Calculated properties

V_O + 2 H near the a-Al2O3/a-InGaZn4O7 interface (z = 2.2 Å into amorphous InGaZn4O7, with z = 0 at interface 1) was studied in HISS (remark: one site in one model; the glass itself may hold the carrier; the same calculation in HSE06 missed its lab check), where its ε(+2/0) − E_VBM, a-InGaZn4O7 equals 2.91 eV.

an O vacancy with added S near the interface of amorphous HfO2 on amorphous InGaZn4O7 (0.6 Å into the amorphous InGaZn4O7 from interface 1) was studied in HISS (remark: one site in one model; a metastable level in HSE06; the same calculation in HSE06 missed its lab check), where its ε(+1/0) − E_VBM, a-InGaZn4O7 equals 1.44 eV.